Calculated properties

Calculations on a C atom (in C6H16HfN2; bonded to 3 H and N; C-N 1.45 Å) of the adsorbed product of the step O-H* + O-Hf(NEtMe)3* → (O)2Hf(NEtMe)2* + HNEtMe (earlier: Hf(NEtMe)4 binds at O-H and loses NEtMe as HNEtMe) on OH-terminated m-HfO$_2$(-111) (terminal OH: 2.3 nm⁻², bridging OH: 2.3 nm⁻²) (adsorbed at a surface density of 0.76 × 10¹⁴ per cm²) with HSE06 ΔSCF on r2SCAN+rVV10 geometries (remark: not checked against measurements; the product may have lower forms) yield a C 1s binding-energy shift relative to gas-phase Hf(NEtMe)4 (C bonded to 3 H and N), averaged over 4 atoms of this kind of -0.19 eV.
Calculations on a C atom (in C4H12N, which has no bond to the surface; bonded to 3 H and C; one of 2 alike) of reacted HNEt2 (turned into C4H12N (with H from the slab, with no bond to the surface)) on hydroxylated α-quartz SiO$_2$(0001) (9.7 geminal OH/nm²) (adsorbed at a surface density of 0.70 × 10¹⁴ per cm²) with HSE06 ΔSCF on r2SCAN+rVV10 geometries (remark: not checked against measurements; other products may be lower) yield a core-level C 1s binding-energy shift (relative to C bonded to 3 H and C in gaseous HNEt2) of 0.49 eV.
With r2SCAN ΔSCF on r2SCAN+rVV10 geometries, we obtain for a C atom (bonded to 3 H and C; 4.3 Å above the adsorbate-free surface's top heavy atom; one of 2 alike) of intact adsorbed SiH3(NiPr2) on beta-Si$_3$N$_4$ (0001) (clean surface) (adsorbed at a surface density of 0.67 × 10¹⁴ per cm²) (remark: not checked against measurements; the surface is metastable, as it has a lower form; at best metastable, as a reacted form is lower) a C 1s binding energy shift relative to C bonded to 3 H and C in gas-phase SiH$_3$(NiPr$_2$) of 0.91 eV, a C 1s chemical shift in the initial-state approximation, referenced to carbon bonded to 3 H and one C in the free SiH$_3$(NiPr$_2$) molecule of 1.81 eV and a final-state contribution to the C 1s core-level shift relative to C bonded to 3 H and C in gas-phase SiH$_3$(NiPr$_2$) of -0.90 eV.
With PBEsol ΔSCF on r2SCAN+rVV10 geometries, we obtain for a C atom (bonded to H and 2 C, and to 3 Mo of the surface) of intact adsorbed RuCp2 on clean (110) surface of molybdenum (adsorbed at a surface density of 0.89 × 10¹⁴ per cm²) (remark: not checked against measurements; partly dissociated, with a bond stretched by over 18%) a vacuum-referenced C 1s binding-energy shift (work function of the adsorbate-free surface added) vs. C bonded to H, 2 C and Ru in gas-phase bis(cyclopentadienyl)ruthenium of -0.92 eV.
Calculations on a C atom (in C16H40N4Ta, which has no bond to the surface; bonded to 3 H and C; one of 9 alike) of reacted Ta(NtBu)(NEt2)3 (turned into C16H40N4Ta (with H from the slab, with no bond to the surface)) on Ru(0001), with a full layer of H in fcc hollows (coverage 0.63 per nm²) with PBEsol ΔSCF on r2SCAN+rVV10 geometries (remark: not checked against measurements; other products may be lower; the hole is probably overscreened in this small cell) yield a core-level C 1s binding-energy shift (relative to C bonded to 3 H and C in gaseous Ta(NtBu)(NEt2)3, a mean over 9 such atoms, after adding the adsorbate-free surface's work function) of 0.45 eV.
Calculations on a C atom (bonded to 3 C; 3.8 Å above the adsorbate-free surface's top heavy atom) of intact adsorbed Mg(EtCp)2 on hydroxylated α-Al2O3(0001), with 15.3 bridging OH per nm² (coverage 0.73 per nm²) with PBEsol ΔSCF on r2SCAN+rVV10 geometries (remark: not checked against measurements; partly dissociated, with a bond stretched by over 18%) yield a core-level C 1s binding-energy shift (relative to C bonded to 3 C and Mg in gaseous Mg(EtCp)2) of -3.07 eV.
Calculations on a C atom (in CH3Zn; bonded to 3 H and Zn) of reacted ZnMe2 (split into CH3ClZn (with Cl from the slab, with no bond to the surface) and CH3 (on Si)) on silicon (100) surface in the 2×1 reconstruction with one chlorine atom bonded to each dimer atom (adsorbed at a surface density of 0.85 × 10¹⁴ per cm²) with PBEsol ΔSCF on r2SCAN+rVV10 geometries (remark: not checked against measurements; other products may be lower) yield a core-level C 1s binding-energy shift (relative to C bonded to 3 H and Zn in gaseous ZnMe2) of -0.44 eV.
Calculations on a C atom (bonded to 1 H at 1.09 Å and 3 Si at 1.86 Å; bonded to the added H; 2.2 Å into the 4H-SiC from the interface) at a Si vacancy with added 2 H (charge -2; 2.2 Å into the 4H-SiC from the interface) in a stack of SiO$_2$/4H-SiC(11-20) stack with PBEsol ΔSCF on HSE06 geometries (remark: atoms' shifts narrowly missed their lab check; one small model of the interface) yield a shift in the carbon 1s core-electron binding energy from its mean inside the pristine 4H-SiC of -1.08 eV, a ΔE$_{init}$(C 1s) relative to the mean binding energy inside defect-free 4H-SiC of -1.43 eV and a C 1s final-state shift with respect to the mean line in the interior of pristine 4H-SiC of 0.35 eV.